1. anatase TiO2 with 1 B for Ti and 1 Ta for Ti in 8 formula units, lowest arrangement found, stress-free: r2SCAN+rVV10 (remark: this method missed its lab check; these methods wrongly put other TiO2 phases below rutile) total energy referenced to the rutile polymorph 35.5 meV per formula unit
2. gaseous Hf(OSi(NH2)3)(N(CH3)2)3: ωB97X-D3(BJ) net dipole moment 2.75 D
3. single gas-phase pair of neutral Mn and Fe atoms, lowest state found, E(AB) − E(A) − E(B): scalar-relativistic ωB97M-V (remark: not checked against measurements) interaction potential at an internuclear distance of 1.8 Å 2.442 eV, interaction potential at an internuclear distance of 2 Å 1.105 eV, interaction potential at an internuclear distance of 2.2 Å 0.352 eV
4. outward O diffusion at Rh(110), initial state: most stable subsurface site down to 2.15 Å, final state: most stable surface site, 1.6 O atoms nm⁻²: RPBE + harmonic transition-state theory on rescaled rev-vdW-DF2 geometries and vibrations decimal logarithm of the rate constant k in reciprocal seconds at 200 °C 7.4, decimal logarithm of the rate constant k in reciprocal seconds at 300 °C 8.4, decimal logarithm of the rate constant k in reciprocal seconds at 400 °C 9.1
5. CH3OH(ads) → CH2OH(ads) + H(ads) on Mo(110) at a PhEt precoverage of 1.7 nm⁻², 1.75 nm² cell, PhEt: ethylbenzene: rev-vdW-DF2 (remark: this method missed its lab check on clean surfaces' barriers; the search may have missed a lower arrangement of the layer) activation energy from the adsorbed reactant 0.62 eV, reverse activation barrier from the separately adsorbed products 1.26 eV
6. aqueous conversion of [Ni(C6H4O2)2(H2O)2]²⁻ (octahedral, triplet, ligand bound by 4 phenolic O) to [Ni(C6H4O2)2]²⁻ (square planar, singlet, ligand bound by 4 phenolic O), balanced by liquid water; ligand, in any protonation state: catecholate: ωB97M-V/SMD//B3LYP-D4 with no outer waters (remark: not checked against measurements) standard Gibbs free energy change at 25 °C 8.0 kJ/mol
7. gaseous CF3SO3H⁺, doublet, cation of: trifluoromethanesulfonic acid: ωB97X-D3(BJ) d(C-F) 1.276 Å, distance between the carbon and sulfur atoms 2.316 Å, minimum S-O bond length 1.411 Å, longest S–O bond length 1.545 Å, d(O-H) 0.979 Å
8. (100) surface of Si0.5Ge0.5 in the 2×1 reconstruction with one H at each end of every dimer, etch step (*Ge)2(*SiH)GeH + Cl(g) → (*Ge)2(*SiH)Ge• + HCl(g) (Cl• taking H), 1.22 nm² surface cell: HSE06-D3(BJ)//r2SCAN+rVV10 (remark: not checked against measurements; one random arrangement of the alloy) desorption energy of the gas-phase product 0.26 eV
9. amorphous SiO2 with 4.1 OH per nm², Zr atom (in C11H24N3Zr; bonded to 3 N and 5 C, and to O of the surface) of reacted ZrCp(NMe2)3 (turned into C11H24N3Zr (with H from the slab, on O)), coverage 0.69 per nm²: r2SCAN ΔSCF on r2SCAN+rVV10 geometries (remark: not checked against measurements; one small patch, and a learned potential made the glass; the surface is metastable, as it has a lower form; other products may be lower; less sure for a transition metal in a compound) core-level Zr 3d5/2 binding-energy shift (relative to Zr bonded to 3 N and 5 C in gaseous ZrCp(NMe2)3) 0.49 eV, initial-state part of the Zr 3d5/2 shift (relative to Zr bonded to 3 N and 5 C in gaseous ZrCp(NMe2)3) 0.96 eV, final-state (screening) part of the Zr 3d5/2 shift (relative to Zr bonded to 3 N and 5 C in gaseous ZrCp(NMe2)3) -0.47 eV
10. gas-phase oxidative addition Ru(CH3)Cp(CO) + NH3 → RuH(CH3)(NH2)Cp(CO): ωB97X-D3(BJ) (remark: a species has a lower, rearranged form) Hirshfeld partial charge on Ru in the reaction product 0.41 e
11. free-standing (101) slab of tetragonal (P42/nmc) HfO2 with 6 cation layers, uncapped and unpassivated, modeled in a 1×2 cell, hkl referred to a 3.6 × 3.6 × 5.2 Å unit cell: r2SCAN+rVV10 (remark: not checked against measurements; it may have no barrier to the lower form; only metastable; the k-mesh can miss a band edge) ionization energy averaged over both surfaces 7.29 eV, electron affinity χ (two-surface average) 2.34 eV, calculated band-gap energy (counting any surface states) 5.0 eV
12. 4H-silicon carbide, boron interstitial (B_{i}), 4H polytype, charge 0, spin 1/2, about Cs symmetry, nucleus: B with 1 C at 1.39 Å and 2 Si at 1.87 to 1.90 Å, part of the defect, 1.39 Å from the atom with the most spin: r2SCAN on HSE06 geometries (remark: this charge is never the stable one; in a test radical the isotropic part was over 25% off the all-electron value) isotropic hyperfine parameter a for ¹¹B -13.6 MHz, ¹¹B anisotropic hyperfine constant b (A∥ = a + 2b) 6.82 MHz
13. [ReO3F(H2O)2] (solvent: water), distorted octahedral, S = 0: B3LYP-D4/C-PCM with no outer waters maximum harmonic vibrational wavenumber 3805 cm^-1
14. Ru (0001), bare, reaction RuO4 → RuO3* + O* at a full inhibitor layer of 1,3-dimethylimidazol-2-ylidene (bound by IMe → C5H7N2* + ½ H2; 3.8 per nm²), 1.57 nm² supercell: r2SCAN+rVV10 (remark: not checked against measurements; from a constrained structure, not a true saddle; the inhibitors move aside, over an unknown barrier; the top may be a constrained point on the way into the layer) E_TS − E(separated reactants) -2.52 eV, ΔE‡ shift of the TS level by the inhibitor (inhibited − uninhibited, best site on each) 2.74 eV
15. amorphous indium gallium zinc oxide (In:Ga:Zn = 1:2:1 in atomic ratio) with interstitial oxygen, at a site where it rests at charge 0 as a peroxide ion, with O bonded to Ga at 1.93 Å, Zn at 2.11 Å, and O bonded to Ga at 1.93 Å, In at 2.23 Å, Fermi level at the conduction band minimum, against ½O2: r2SCAN meta-GGA (remark: a learned potential made the glass; not checked against measurements, and a related check on crystals missed; a single hole may be bound too weakly; one site in one model) E_f (q = -1) 0.06 eV
16. Hf(NO3)(OH)(H2O)5²⁺ (aq), dodecahedral, singlet, ligand bound by 2 O; ligand, in any protonation state: nitrate: B3LYP-D4/C-PCM with no outer waters maximum harmonic vibrational wavenumber 3830 cm^-1
17. MgO (space group Fm-3m), vacancy of Mg, in its lowest form at each charge: HSEsol (remark: not checked against measurements) relaxation volume in charge state 0 1.9 Å^3
18. SiCl4 adsorbed on Ru/Si-terminated CsCl-type RuSi(110): rev-vdW-DF2 (remark: this method missed its lab check on binding energies) ΔG_ads (harmonic approximation, 200 °C, 10 Pa) 0.75 eV, ΔG_ads (harmonic approximation, 300 °C, 10 Pa) 0.98 eV, ΔG_ads (harmonic approximation, 400 °C, 10 Pa) 1.21 eV
19. reaction Mo(N(CH3)2)3(NH2)* → Mo(N(CH3)2)2(NH2)* + N(CH3)2* on Mo/N-terminated β-Mo2N(001): rev-vdW-DF2 (remark: this method missed its lab check; the barrier may be too low, as DFT didn't follow the whole path) activation energy from the adsorbed reactant 0.67 eV
20. amorphous ternary oxide containing indium and gallium in a mole ratio of 1 to 5, O atom (bonded to 1 In and 2 Ga; 2.95 Å from the defect) (the higher in coupling of 2 such) at an O vacancy holding two H (charge 0; as two H on metals; the missing O was bonded to 3 Ga; nearest metals Ga at 2.0 Å, Ga at 2.0 Å, Ga at 2.5 Å, Ga at 3.2 Å and Ga at 3.6 Å): r2SCAN meta-GGA (remark: such values missed their lab check; a learned potential made the glass) ¹⁷O quadrupolar coupling constant C_Q 4.75 MHz, EFG asymmetry parameter η 0.27
21. HBr/Si(111):CH3, with each top-layer Si bonded to a single CH3, adsorbed without dissociation, 0.87/nm²: HSE06-D3//r2SCAN+rVV10 (remark: not checked against measurements) adsorption energy, defined as E(adsorbate/surface) − E(surface) − E(free adsorbate) -0.17 eV
22. the gas-phase dissociative ionization e⁻ + W(C6H6)(CO)3 → W(CO)3⁺ + C6H6 + 2 e⁻: r2SCAN-D4//ωB97X-D3(BJ) (remark: not checked against measurements) thermodynamic threshold energy at 0 K 11.43 eV
23. unpassivated CuO(111) surface, ligand transfer O* + NbF5 → O-NbF4* + F*, which hands F to a top Cu atom (originally bonded to 3 O), 1.39 nm² surface cell: HSE06-D3(BJ)//r2SCAN+rVV10 (remark: not checked against measurements; r2SCAN+rVV10 distorts this crystal's cell) adsorption energy of the reactant in the initial state, negative when bound -2.52 eV, reaction energy from the separated reactants to the product -2.38 eV
24. Al(CH3CH(CH2)CH3)Cp adsorbed on Al-terminated Al3Ta(110): r2SCAN+rVV10//rev-vdW-DF2 (remark: the same calculation in rev-vdW-DF2 missed its lab check) energy of formation from Al(s), CH4(g) and H2(g) 8.24 eV
25. bimolecular oxidative-addition reaction between IrCl(CO)3(g) and Si2H6(g) producing Ir(SiH3)2Cl(CO)3(g): ωB97X-D3(BJ) Si···Si separation in the product (cleaved bond) 3.32 Å, Mayer bond order of the broken Si–Si bond in the product 0.07, Ir-Si distance (shorter new bond in the product) 2.39 Å, Ir-Si Mayer bond order (shorter new bond in the product) 0.77, Ir-Si distance (longer new bond in the product) 2.43 Å, Ir-Si Mayer bond order (longer new bond in the product) 0.67
26. tetragonal lead titanate (space group P4mm, tetragonal), chromium incorporated on the titanium sublattice (Cr_{Ti}): HSE06 hybrid DFT (remark: less sure for a partly filled d or f shell; the host's gap is unsure; this method missed its lab check) E(+/0) - E_VBM 0.56 eV, E_CBM - E(+/0) 2.59 eV, E(0/-) - E_VBM 1.03 eV, E_CBM - E(0/-) 2.12 eV
27. conversion of adsorbed cyclo[C(CC)CCHCHCH] to adsorbed CCHCHCHCCC on NiAl(110) terminated by both Al and Ni: RPBE//rev-vdW-DF2 activation energy from the adsorbed reactant 1.40 eV
28. isolated slab with 5 metal-atom layers built from bulk P21/c ZrO2 in the (-111) orientation, without adsorbed species: r2SCAN+rVV10 (remark: not checked against measurements) ECoN in cation layer 1 from the surface (mean of both sides) 5.8, ECoN in cation layer 2 from the surface (mean of both sides) 6.8, ECoN in cation layer 3 from the surface (mean of both sides) 6.7
29. dissociative attachment process e + Si(SiH3)F → F + Si(SiH3)⁻ in the gas phase: ωB97M-V//ωB97X-D3(BJ) (remark: not checked against measurements) thermodynamic threshold energy at 0 K 4.39 eV
30. monoclinic HZO (space group Pc, monoclinic), missing oxygen atom (v_{O}), polar orthorhombic phase, Hf and Zr in alternate (001) planes, charge -1, spin 1/2, on the O site with 2 Hf and 2 Zr at a mean 2.19 Å, about C1 symmetry, nucleus: O with 2 Hf at 2.04 to 2.12 Å and 1 Zr at 2.15 Å, 4.39 Å from the atom with the most spin: HSE06 hybrid DFT atomic p spin population ρ_p (PAW sphere) 0.008 electrons
31. cubic iridium (space group Fm-3m, cubic), fully relaxed (110)[001] shear deformation: RPBE (remark: the same calculation in r2SCAN missed its lab check; in r2SCAN an instability sets in before the peak) ideal shear strength (first maximum of the true stress) 35.8 GPa
32. Si-terminated bare CoSi2(111) surface (outermost trilayer Si-Co-Si), C atom (bonded to 3 H and C; C-C 1.53 Å; one of 2 alike) of intact adsorbed AlEt3, surface coverage 0.91 nm⁻²: RPBE ΔSCF on r2SCAN+rVV10 geometries (remark: not checked against measurements; at best metastable, as a reacted form is lower) core-level C 1s binding-energy shift (relative to C bonded to 3 H and C in gaseous AlEt3, after adding the adsorbate-free surface's work function) -1.25 eV